## InNi8CuSn2 (space group P3m1)
MACE-MPA-0 (machine-learned potential) results
elastic modulus C11: 241.1 GPa
elastic modulus C12: 125.8 GPa
elastic modulus C13: 92.75 GPa
elastic modulus C33: 273.1 GPa
elastic modulus C44: 23.75 GPa

## zinc polonide (space group F-43m)
RPA@r2SCAN results
E_f: -0.39 eV per atom

## SrPb2Te3 (space group P-3m1)
DFT (r2SCAN) results
effective mass of electrons: 0.20 mₑ

## Y5Zn3 (space group P63/mcm)
DFT (r2SCAN) results
remark: doubtful: it includes the strain energy of another functional's geometry
E_f: -0.21 eV per atom

## BaAlCuTe2Se (space group Cmc21), in the BaScCuTe2Se lattice
DFT (r2SCAN) results
mean nearest-neighbor separation: 2.692 Å
average of the 6 shortest interatomic distances from the Al site: 2.844 Å

## B20 chromium monogermanide (space group P213), +1.5% strain applied along the [111] axis
DFT (r2SCAN) results
remark: doubtful
volume per atom: 14.0 Å³ per atom

## Ba2TaSnO6 (space group P4/mmm)
hybrid DFT (HSE06) results
theoretical E_gap: 0.00 eV

## Bi4STe5 (space group Cm)
DFT (LDA) results
harmonic mean of the directional hole effective masses: 0.184 mₑ

## Mg4Pd3Cu (space group Cmcm)
DFT (r2SCAN) results
density of electronic states g(E) within roughly 0.4 eV on either side of the Fermi level: 0.339 states/eV per atom
energy relative to the ordered I4/mmm structure: 0.616 meV atom⁻¹

## AgCuIn (space group P-6m2), at 9 GPa
PET-MAD-S 1.6 (machine-learned potential) results
volume per atom: 15.7 Å³ per atom

## alpha-MnMoO4-type chromium orthovanadate, at p = 1.5 GPa
EV93 results
largest on-site spin moment: 2.725 Bohr magnetons
expt.: CrVO4 (CrVO4 type, Cmcm) at ambient pressure: ordered moment 2.1 μB (for Cr, neutron diffraction)

## Pb2Sn2HgS5 (space group Cm), biaxially strained by +1% in the (001) plane
SCAN+rVV10 results
harmonic mean of the directional hole effective masses: 0.355 mₑ

## Hf3Ti3CoSb2 (space group P-62m), in the Hf3Zr3CoSb2 lattice
PET-OMat-S (machine-learned potential) results
elastic modulus C44: 47.69 GPa
Poisson's ratio (Voigt–Reuss–Hill average): 0.272
longitudinal sound speed in the polycrystalline material: 4.003 km s⁻¹
transverse acoustic velocity vT in polycrystalline form: 2.240 km s⁻¹
Debye characteristic temperature from elastic data: 268.8 K

## Cd2AlIn3O8 (space group R-3m)
DFT (LDA) results
remark: doubtful: it includes the strain energy of another functional's geometry
E_f: -1.89 eV per atom

## In3AlP3As (space group Amm2)
DFT (r2SCAN) results
volume per atom: 24.9 Å³ per atom

## Mn3NiSi4 (space group R3)
SevenNet-0 (machine-learned potential) results
remark: without LO-TO splitting
highest phonon wavenumber at q = 0 (without LO–TO splitting): 402 cm⁻¹